Calculated properties

Ni5Pt [P4/mmm] / r2SCAN / m(Pt): 0.28 Bohr magnetons
Cl9 In2 Ta3 [C2/m] / r2SCAN+rVV10 / effective mass of electrons at an angle of 13° to the normal of the ab plane: 3.2 m₀ / electron effective mass along b: 4.3 m₀ / effective mass mn* for electrons 13° away from the a axis: 5.3 m₀
Ca6 Cu3 N5 [P42mc] / HSE06 / computed energy gap: 1.9 eV
Au1 Ge1 In1 Se3 [Cmcm] / r2SCAN shifted to the HSE06 gap / zero-frequency electronic refractive index: 3.59 / high-frequency dielectric constant ε∞: 12.9 / refractive index n (λ = 589 nm): 5.10 / long-wavelength birefringence: 0.446 / Δn(589 nm): 1.297 / direct optical absorption onset E_onset at 1 μm⁻¹: 1.49 eV